compound, symmetry, method, result
La4AlSn3, Pmm2, r²SCAN, "electrons per atom (filled shells, Sn 5s) 1.3; band centre from the Fermi level (filled shells, Sn 5s) -7.39 eV; electrons per atom (filled shells, Sn 5p) 2.8; band centre from the Fermi level (filled shells, Sn 5p) -2.12 eV"
Li2FeSiO4, P21/c, r2SCAN+U, "electrons per atom (filled shells, Fe 3d) 6.2; band centre from the valence band top (filled shells, Fe 3d) -3.26 eV; electrons per atom (filled shells, Si 3p) 0.9; band centre from the valence band top (filled shells, Si 3p) -5.53 eV; electrons per atom (filled shells, O 2p) 5.3; band centre from the valence band top (filled shells, O 2p) -3.97 eV"
LiNpRh2, P4/mmm, r²SCAN, "electrons per atom (filled shells, Np 6d) 2.8; band centre from the Fermi level (filled shells, Np 6d) -2.90 eV; electrons per atom (filled shells, Np 5f) 4.0; band centre from the Fermi level (filled shells, Np 5f) -1.40 eV; electrons per atom (filled shells, Rh 4d) 8.3; band centre from the Fermi level (filled shells, Rh 4d) -2.59 eV"
Sc5Pt4Au, P4/mmm, r²SCAN, "electrons per atom (filled shells, Sc 3d) 1.8; band centre from the Fermi level (filled shells, Sc 3d) -3.00 eV; electrons per atom (filled shells, Pt 5d) 9.0; band centre from the Fermi level (filled shells, Pt 5d) -3.88 eV; electrons per atom (filled shells, Au 5d) 9.6; band centre from the Fermi level (filled shells, Au 5d) -5.16 eV"
Sc5TiAs6, C2/m, r²SCAN, "electrons per atom (filled shells, Sc 3d) 1.8; electrons per atom (filled shells, Ti 3d) 2.7; band centre from the Fermi level (filled shells, Ti 3d) -2.71 eV; electrons per atom (filled shells, As 4s) 1.6; band centre from the Fermi level (filled shells, As 4s) -11.15 eV; electrons per atom (filled shells, As 4p) 4.0"
CoPtSbO6, P-31c, r2SCAN+U, "electrons per atom (filled shells, Co 3d) 7.1; band centre from the Fermi level (filled shells, Co 3d) -3.01 eV; electrons per atom (filled shells, Pt 5d) 7.4; band centre from the Fermi level (filled shells, Pt 5d) -4.16 eV; electrons per atom (filled shells, Sb 5s) 0.7; band centre from the Fermi level (filled shells, Sb 5s) -8.31 eV"
AlCr2Te4, Fd-3m, r2SCAN+rVV10, "electrons per atom (filled shells, Al 3p) 1.8; electrons per atom (filled shells, Cr 3d) 4.8; band centre from the Fermi level (filled shells, Cr 3d) -2.58 eV; electrons per atom (filled shells, Te 5s) 1.7; band centre from the Fermi level (filled shells, Te 5s) -11.95 eV; electrons per atom (filled shells, Te 5p) 4.5"
NiC4O4·4H2O, C2/c, r2SCAN+U+rVV10, "electrons per atom (filled shells, O 2p) 4.9; band centre from the valence band top (filled shells, O 2p) -4.86 eV"